Computed values

Au2GeBi2 (P-1, No. 2), (010) surface plane, 12.0 Å thick
functional: HSE12s
remark: doubtful: it includes the strain energy of another functional's geometry
specific surface energy: 0.5 J/m^2

TiTa (P4/nmm), (001) surface, 6.4 Å film
functional: HSE06
work function: 3.3 eV

PdCu3Ga3 (P6_3/m, No. 176), (0001) surface plane, 10.4 Å thick
functional: rev-vdW-DF2
remark: doubtful: it includes the strain energy of another functional's geometry
specific surface energy: 1.1 J/m^2

zinc aluminate spinel (Fd-3m, No. 227), Sb-for-Al substitution (Sb(Al)), on 1 of 16 sublattice sites
functional: RS-DDH
theoretical largest energy gap near the Fermi level: 4.449 eV
theoretical HOMO-LUMO gap: 4.449 eV

ordered Hf0.5Zr0.5S0.5Se1.5 (Cm, No. 8), free-standing 2D crystal, 3L
functional: HSE06@PBE
theoretical band gap Eg: 1.3 eV

Ta2Nb2As5P3 (Cm), neutral As interstitial, 36-atom cell, from the pure elements
functional: MS0
remark: doubtful: it includes the strain energy of another functional's geometry
formation enthalpy: 4.2 eV

Hf3Nb4C2N5 (P1, No. 1), O-for-N substitution (O(N)) (site 3 of 5), on 1 of 10 sublattice sites
functional: GAM
remark: doubtful: it includes the strain energy of another functional's geometry
energy of substitution: -1.9 eV

SrAl2Te4 (I422, No. 97), (100) surface plane, 4.1 Å thick
functional: TASK
IP: 5.7 eV

Cs2LiRhCl6 (P-3m1), neutral Li-on-Cl antisite, 30-atom cell
functional: HSE06
average nearest-neighbor outward relaxation at the defect site: -0.154 Å
displacement d_max of the most displaced host atom: 0.721 Å

RuCo2CuAl4 (I4/mmm), (100) surface, 7.9 Å film
functional: HSE06
remark: doubtful: it includes the strain energy of another functional's geometry
specific surface energy: 1.7 J/m^2

ordered Sr3As0.5P1.5 (Cm, No. 8)
functional: PBEsol
average distance from P to its 8 nearest neighbors: 3.189 Å
average distance from As to its 8 nearest neighbors: 3.214 Å

4H-silver, Zr on a lattice site (Zr(Ag)) (site 1 of 2), on 1 of 36 sublattice sites
functional: PBEsol
a-axis length: 2.878 Å
cell length c: 9.377 Å
average nearest-neighbor distance at the 12-coordinate dopant site: 2.891 Å
relative change in mean atomic volume: 0.728 %

InAlAsSb (Pmn21), (110) surface, 3.7 Å film
functional: SCAN
EA: 3.6 eV

Fe3Pt2Ni2 (P-1, No. 2)
functional: EAM (force field)
volume per atom: 12 Å3/atom

palmierite-type Ba3Nb2O8 (R-3m), Hf substituting for Nb, 1 in 4
functional: PET-OMat-S+D3(BJ) (machine-learned potential)
energy of substitution: 0.6 eV

Y3Te2S2 (P-1, No. 2), neutral missing Y atom (v(Y)) (next to 3 S and 3 Te), relative to the pure elements, supercell of 35 atoms
functional: LDA
remark: doubtful: it includes the strain energy of another functional's geometry
formation enthalpy: 3.7 eV

NbNiAs (Pnma, No. 62)
functional: HSE06
theoretical band gap Eg: 0.0 eV

In3Te (R-3m, No. 166), (11-20) surface plane, 4.1 Å thick
functional: PBEsol
specific surface energy: 0.4 J/m^2

CrMnRh6 (P-6m2, No. 187), neutral missing Rh atom (v(Rh)) (site 2 of 2), relative to the pure elements, supercell of 24 atoms
functional: MACE-MPA-0 (machine-learned potential)
formation enthalpy: 1.9 eV

Ag4GaSn (C2/m, No. 12), neutral missing Ag atom (v(Ag)) (next to 7 Ag, 1 Ga and 4 Sn), relative to the pure elements, supercell of 24 atoms
functional: r2SCAN
formation enthalpy: 0.2 eV

calcium ruthenium trioxide (P6_322, No. 182), Na-for-Ca substitution (Na(Ca)), on 1 of 6 sublattice sites
functional: MS-PBEl
remark: doubtful: it includes the strain energy of another functional's geometry
energy of substitution: 3.2 eV

magnesium aluminate spinel, Bi-for-Mg substitution (Bi(Mg)), on 1 of 8 sublattice sites
functional: r2SCAN
a-axis length: 8.176 Å
average nearest-neighbor distance at the 4-coordinate dopant site: 2.208 Å
relative change in mean atomic volume: 3.451 %

Ca2Pd4AgSb3 (P-4m2, No. 115), neutral Pd-on-Sb antisite defect (Pd(Sb)) (4-fold site), supercell size: 30 atoms
functional: r2SCAN
DOS near EF (about ±0.4 eV): 0.457 states/eV per atom

silicon disulfide (P2_1/c, No. 14), Ga-for-Si substitution (Ga(Si)), on 1 of 12 sublattice sites
functional: r²SCAN+D3(BJ)
net spin magnetic moment per cell: 1 μ_B
largest single-site spin moment (m_max): 0.122 μ_B

Ag4CdGe2S7 (Cc, No. 9), Ca-for-Ag substitution (Ca(Ag)) (site 4 of 4), on 1 of 8 sublattice sites
functional: r2SCAN
a-axis length: 17.90 Å
b-axis lattice constant: 7.004 Å
cell length c: 10.48 Å
average nearest-neighbor distance at the 4-coordinate dopant site: 2.799 Å
relative change in mean atomic volume: 3.059 %

Zr3Ge2 (P4/mbm), neutral Zr vacancy (4-fold site), 30-atom cell
functional: PBEsol
DOS near EF (about ±0.4 eV): 0.663 states/eV per atom

Sr2Zn3O5 (Immm, No. 71), neutral missing Zn atom (v(Zn)) (4-fold site), relative to the pure elements, supercell of 50 atoms
functional: SevenNet-l3i5 (machine-learned potential)
formation enthalpy: 2.5 eV

W5Ir4Ni (P4/mmm, No. 123), (110) surface plane, 5.8 Å thick
functional: HSE06
work function: 4.7 eV

Ti2Co2Pd (P4/mbm)
functional: MS-B86bl
remark: doubtful: it includes the strain energy of another functional's geometry
E_form: -0.4 eV atom⁻¹

Cu2ZnSiSSe3 (Cm, No. 8), (010) surface plane, 11.5 Å thick
functional: HSEsol
theoretical band gap Eg: 2.1 eV

Ti4In3 (P6_3/m, No. 176), (10-11) surface plane, 7.8 Å thick
functional: LDA
remark: doubtful: it includes the strain energy of another functional's geometry
specific surface energy: 1.7 J/m^2

Ba7BiSb2O2 (I4/mmm, No. 139), neutral missing Ba atom (v(Ba)) (site 2 of 3), supercell size: 24 atoms
functional: r2SCAN
DOS near EF (about ±0.4 eV): 0.021 states/eV per atom